formula	case	theory	remark	log10 permeability in mol/(m s Pa) at 25 °C (dilute-gas limit, median of 5 cells)	log10 permeability in mol/(m s Pa) at 200 °C (dilute-gas limit, median of 5 cells)	log10 permeability in mol/(m s Pa) at 400 °C (dilute-gas limit, median of 5 cells)	log10 permeability in mol/(m s Pa) at 900 °C (dilute-gas limit, median of 5 cells)
low-density a-SiO2	one Ne atom	transition-state theory on PBE0-D3(BJ) on r²SCAN+rVV10 geometries	not checked against measurements; the glass is a bond-switching model; may be far too high, as there is hardly a barrier; uncertain by an order of magnitude or more; a real film may be far more permeable; in some cells the barrier is only a lower bound for its path, or a lower path may be missing, or the top is approximate, as no saddle converged	-12.0	-12.2	-12.2	-12.3